Calculated properties

formula, space group, case, functional, result, measured
ZrSnS2Se2, P2/m, +1.5% biaxial strain in the (100) plane, PBE+D3(BJ), lattice constant a 5.811 Å; lattice constant b 3.752 Å; lattice constant c 6.580 Å; density 5.003 g/cm³; mean distance to the nearest neighbour 2.630 Å; shortest distance from Se to its first shell of neighbours 2.693 Å, -
ordered W0.5Mo0.5O3, P4/mmm, -, PW91, calculated band gap 0.00 eV, -
bismoclite (BiOCl), -, under 8 GPa, HSE06@PBE, calculated smallest direct gap 4.120 eV, "BiOCl (P4/nmm) at ambient pressure: smallest direct gap 3.5 eV (298 K, optical absorption)"
ordered Mo0.5W0.5N, P-3m1, -, PET-OMAD-S (machine-learned potential), energy relative to the P-6m2 order with 12% unlike pairs 0.019 meV/atom, -